Simulation summary

DFT-PBE predicts that a neutral Ge vacancy in GeSi2N4 (space group Imma) (56-atom cell, from the pure elements) has a formation energy of 6.39 eV.
DFT-r2SCAN predicts that MgZnCl4 (space group Pc) has a calculated band gap of 5.35 eV.